DFT results

a collision-limit estimate on ωB97M-V//PBE0-D3(BJ) run on gas-phase reaction Si(SiH3)(OMe)3 → Si(OMe)3 + SiH3 (remark: not checked against measurements) finished: upper limit of log10 k∞ (k∞ in s⁻¹) at 200 °C = -19.4, upper limit of log10 k∞ (k∞ in s⁻¹) at 300 °C = -12.9, upper limit of log10 k∞ (k∞ in s⁻¹) at 400 °C = -8.3
rev-vdW-DF2 on r2SCAN+rVV10 geometries run on one Rh atom on free-standing graphene with a single C vacancy whose 3 rim atoms are replaced by N (remark: the same calculation in r2SCAN+rVV10 missed its lab check) finished: E_bind at the most favourable binding site, free-atom reference, positive when bound = 4.38 eV, transition-state energy relative to the isolated atom, for passage through the sheet = -2.29 eV, relative energy of the deepest site (zero: adatom on pristine sheet) = -2.61 eV, ETS for penetration vs. adatom on the pristine sheet = -0.52 eV
HISS run on zinc-blende SiGe, Co-on-Si substitution, ordered alloy, total magnetic moment 2 μB for q = -1 and 3 μB for q = -2 (remark: such values missed their lab check) finished: energy released on relaxing charge state -1 from the equilibrium geometry of charge state -2 to its own = 0.11 eV, Huang–Rhys factor in charge state -1, starting from the geometry of charge state -2 = 5.7, 1D effective phonon energy ħΩ, charge -1, -1/-2 CCD = 20 meV, energy released on relaxing charge state -2 from the equilibrium geometry of charge state -1 to its own = 0.13 eV, Huang–Rhys factor in charge state -2, starting from the geometry of charge state -1 = 6.1, 1D effective phonon energy ħΩ, charge -2, -1/-2 CCD = 21 meV
B2GP-PLYP-D3(BJ)//ωB97X-D3(BJ) run on gaseous SbCl3(NH3), name: amminetrichloroantimony (remark: not checked against measurements) finished: vertical ionization potential = 9.70 eV, first adiabatic ionization energy = 9.08 eV, adiabatic electron affinity for forming the anion as weakly bound fragments = 1.63 eV, VDE of the anionic complex of weakly interacting fragments = 3.74 eV